Computed values

SnZr3CGe3 (#156); TPSS; density of states within about 0.2 eV of the Fermi level 0.515 states/eV per atom
PdNiGe (#129); HSE06; density of states within about 0.2 eV of the Fermi level 0.130 states/eV per atom